Simulation summary

Crystal; Symmetry; System; Method; Remark; Result
alpha-quartz SiO2; P3221; interstitial Ir, charge +2, spin 1/2, about C1 symmetry, nucleus: O with 2 Si at 1.68 to 1.70 Å and 1 Ir at 2.19 Å, 2.19 Å from the atom with the most spin; r2SCAN on HSE06 geometries; -; "quadrupole coupling eQVzz/h of ¹⁷O 6.34 MHz; net spin on the atom (in its Voronoi cell) 0.003 electrons"
ZrSiO4; I41/amd; P on Si's site, charge -2, spin 1/2, about C1 symmetry, nucleus: O with 1 P at 1.66 Å and 2 Zr at 2.10 to 2.22 Å, 1.66 Å from the atom with the most spin; r2SCAN on HSE06 geometries; this charge is never the stable one; "quadrupole coupling eQVzz/h of ¹⁷O -3.08 MHz; net spin on the atom (in its Voronoi cell) 0.096 electrons"
beta-gallia; -; Hf-Ca pair (Hf(Ga)–Ca(Ga)), charge +1, spin 1/2, on the Ga site with 6 O at a mean 2.00 Å and the Ga site with 6 O at a mean 2.00 Å, about C1 symmetry, nucleus: O with 3 Ga at 1.86 to 1.95 Å, 2.75 Å from the atom with the most spin; r2SCAN on HSE06 geometries; -; "quadrupole coupling eQVzz/h of ¹⁷O 6.21 MHz; net spin on the atom (in its Voronoi cell) 0.061 electrons"
monoclinic zirconium oxide; -; Pt dopant on a Zr site (Pt(Zr)), charge +2, spin 1, about C1 symmetry, nucleus: O with 1 Pt at 1.93 Å and 2 Zr at 2.12 to 2.20 Å, 2.66 Å from the atom with the most spin; r2SCAN on HSE06 geometries; a lower, rearranged state exists; "quadrupole coupling eQVzz/h of ¹⁷O -7.37 MHz; net spin on the atom (in its Voronoi cell) 0.127 electrons"
alpha-aluminium oxide; R3̄c, No. 167; Hf-Hf pair (Hf(Al)–Hf(Al)), charge +1, spin 1/2, about D3 symmetry, nucleus: O with 3 Al at 1.85 to 2.00 Å and 1 Hf at 2.01 Å, 2.01 Å from the atom with the most spin, mean of 6 alike; HSE06; the sign means little, as η is near 1; "quadrupole coupling eQVzz/h of ¹⁷O 2.36 MHz; field-gradient asymmetry η 0.91"
HfSiO4; I41/amd; Fe on Hf's site, charge 0, spin 3, about C1 symmetry, nucleus: O with 1 Si at 1.62 Å, 1 Hf at 2.10 Å and 1 Fe at 2.12 Å, 2.12 Å from the atom with the most spin, mean of 2 alike; r2SCAN on HSE06 geometries; the ground state is unsure; "quadrupole coupling eQVzz/h of ¹⁷O 2.72 MHz; net spin on the atom (in its Voronoi cell) 0.110 electrons"
sinoite (disilicon dinitride oxide); -; C-C pair (C(N)–C(N)), charge -1, spin 1/2, about C1 symmetry, nucleus: O with 2 Si at 1.61 to 1.63 Å, 2.79 Å from the atom with the most spin; r2SCAN on HSE06 geometries; -; "quadrupole coupling eQVzz/h of ¹⁷O -4.97 MHz; net spin on the atom (in its Voronoi cell) 0.013 electrons"
ordered Hf₀.₅Zr₀.₅O₂; Pc, No. 7; Y-Sr pair (Y(Hf)–Sr(Hf)), polar orthorhombic phase, Hf and Zr in alternate (001) planes, charge 0, spin 1/2, about C1 symmetry, nucleus: O with 2 Zr at 2.07 to 2.26 Å, 1 Hf at 2.15 Å and 1 O at 2.30 Å, 2.3 Å from the atom with the most spin; r2SCAN on HSE06 geometries; a lower, rearranged state exists; "quadrupole coupling eQVzz/h of ¹⁷O -3.88 MHz; net spin on the atom (in its Voronoi cell) 0.274 electrons"
antiferrodistortive strontium titanium oxide; -; Cd dopant on a Ti site (Cd(Ti)), charge -1, spin 1/2, about C1 symmetry, nucleus: O with 2 Ti at 1.89 to 2.06 Å and 2 Sr at 2.72 to 2.74 Å, 2.69 Å from the atom with the most spin; r2SCAN on HSE06 geometries; "this charge is never the stable one; some of the distortion may be the host's own; the sign means little, as η is near 1"; quadrupole coupling eQVzz/h of ¹⁷O 1.09 MHz
polar orthorhombic hafnium dioxide; Pca2₁, No. 29; O-Zr pair (Oᵢ–Zr(Hf)), charge -1, spin 1/2, about C1 symmetry, nucleus: O with 1 O at 2.00 Å and 4 Hf at 2.07 to 2.88 Å, part of the defect and with the most spin; r2SCAN on HSE06 geometries; "this charge is never the stable one; the electron may be partly the host's own"; "quadrupole coupling eQVzz/h of ¹⁷O -7.71 MHz; net spin on the atom (in its Voronoi cell) 0.522 electrons"
hexagonal La2O3; P-3m1; F on O's site next to Si on La's site, charge +1, spin 1/2, on the O site with 6 La at a mean 2.73 Å, about C1 symmetry, nucleus: O with 4 La at 2.32 to 2.43 Å, 4.57 Å from the atom with the most spin; r2SCAN on HSE06 geometries; "this charge is never the stable one; the cell is far too small for this state"; "quadrupole coupling eQVzz/h of ¹⁷O 0.91 MHz; net spin on the atom (in its Voronoi cell) 0.075 electrons"
zinc-blende gallium monoarsenide; F4̄3m, No. 216; O-Ga pair (O(As)–Ga(As)), charge 0, spin 1/2, about C1 symmetry, nucleus: O with 3 Ga at 1.98 to 2.03 Å, part of the defect, 3.97 Å from the atom with the most spin; r2SCAN on HSE06 geometries; -; "quadrupole coupling eQVzz/h of ¹⁷O 6.15 MHz; net spin on the atom (in its Voronoi cell) -0.001 electrons"
B4 zinc monoxide; -; Pd dopant on a Zn site (Pd(Zn)), charge +2, spin 1, about C3v symmetry, nucleus: O with 1 Pd at 2.01 Å and 3 Zn at 2.05 Å, 2.01 Å from the atom with the most spin; r2SCAN on HSE06 geometries; -; "quadrupole coupling eQVzz/h of ¹⁷O -5.37 MHz; net spin on the atom (in its Voronoi cell) 0.006 electrons"
rock-salt magnesium monoxide; -; vacancy-Ga pair (V(O)–Ga(Mg)), charge 0, spin 1/2, about C4v symmetry, nucleus: O with 5 Mg at 2.03 to 2.11 Å and 1 Ga at 2.23 Å, 2.23 Å from the atom with the most spin, mean of 4 alike; r2SCAN on HSE06 geometries; -; "quadrupole coupling eQVzz/h of ¹⁷O -0.45 MHz; net spin on the atom (in its Voronoi cell) 0.038 electrons"
rutile titanium(IV) oxide; -; H-Ga pair (Hᵢ–Ga(Ti)), charge -1, spin 1/2, about C1 symmetry, nucleus: O with 3 Ti at 1.86 to 2.04 Å, 2.04 Å from the atom with the most spin; PBEsol on HSE06 geometries; the sign means little, as η is near 1; quadrupole coupling eQVzz/h of ¹⁷O 1.04 MHz
α-quartz germanium oxide; -; Y-P pair (Y(Ge)–P(Ge)), charge +1, spin 1/2, about C1 symmetry, nucleus: O with 1 Ge at 1.81 Å and 1 Y at 2.48 Å, with the most spin; r2SCAN on HSE06 geometries; a lower, rearranged state exists; "quadrupole coupling eQVzz/h of ¹⁷O -13.2 MHz; net spin on the atom (in its Voronoi cell) 0.872 electrons"
h-BN; P63/mmc; Al on B's site next to O on N's site, at the measured lattice, charge 0, spin 1/2, about Cs symmetry, nucleus: O with 2 B at 1.43 Å and 1 Al at 1.88 Å, part of the defect, 3.26 Å from the atom with the most spin; r2SCAN on HSE06 geometries; -; "quadrupole coupling eQVzz/h of ¹⁷O -5.17 MHz; net spin on the atom (in its Voronoi cell) 0.056 electrons"